Simulation summary

compound  symmetry  case  functional  remark  result
HfTi$_{4}$N$_{5}$  #87  -  PBE  -  N(E) within ~0.2 eV of E$_{F}$ 0.431 states/eV per atom
TiNbCu$_{2}$ (0 0 1) surface  #10  8.8 Å film  PW91  -  N(E) within ~0.2 eV of E$_{F}$ 1.169 states/eV per atom
Mg$_{2}$ZnSi$_{2}$ (0 0 1) surface  #13  10.0 Å film  r2SCAN  -  N(E) within ~0.2 eV of E$_{F}$ 0.068 states/eV per atom
beta-MoGe$_{2}$ (0 0 1) surface  -  16.4 Å film  PBE  -  N(E) within ~0.2 eV of E$_{F}$ 0.495 states/eV per atom
NiCu2  Immm  (001) surface, 11.2 Å film  PW91  doubtful  N(E) within ~0.2 eV of E$_{F}$ 0.656 states/eV per atom
PdTa2S5Se  Cm  -  rVV10  doubtful: the k-mesh, or the interpolation on it, may be too coarse  N(E) within ~0.2 eV of E$_{F}$ 0.144 states/eV per atom
HfZrSi$_{2}$  -  film, in (001) orientation,, about 12 Å thick (on the ordered crystal's own axes), with Nb for the outermost Zr  PBEsol  -  N(E) within ~0.2 eV of E$_{F}$ 0.505 states/eV per atom
hcp Co (0001) surface  -  6.0 Å film  PBE  -  N(E) within ~0.2 eV of E$_{F}$ 1.194 states/eV per atom; spin polarisation in the vicinity of the Fermi level -75.95 %; largest on-site spin moment 1.824 Bohr magnetons